{"compound": "orthorhombic CeB₂O₄F", "space_group": "Pbca", "method": "r2SCAN+U", "site-projected magnetic moment of Ce [Bohr magnetons]": 0.95}
{"compound": "monoclinic Pb₂VO(AsO₄)₂", "space_group": "P2₁/c", "method": "r2SCAN+U", "site-projected magnetic moment of V [Bohr magnetons]": 0.74}
{"compound": "triclinic MnV(P₂O₇)₂", "space_group": "P1", "method": "r2SCAN+U", "site-projected magnetic moment of Mn [Bohr magnetons]": 3.36, "site-projected magnetic moment of V [Bohr magnetons]": 0.04}
{"compound": "cubic Ni₅MnSe₈", "space_group": "F4̄3m", "method": "r2SCAN", "site-projected magnetic moment of Mn [Bohr magnetons]": 3.75}